Task: estimate the BEEF-vdW result for tetragonal ordered InP0.6Sb0.4 [I-4m2].
Answer: energy of formation -0.13 eV/atom

Task: estimate the r²SCAN result for hexagonal Ca2ZnTe3 [P6322].
Answer: energy of formation -1.24 eV/atom

Task: estimate the r²SCAN result for trigonal Ga2Al2N3P [P3m1] ([1-100] axis strained uniaxially by +2.4%).
Answer: volume 13.0 Å³/atom

Task: estimate the revTPSS result for cubic Y3ScS4 [Pm-3m].
Answer: energy of formation -2.09 eV/atom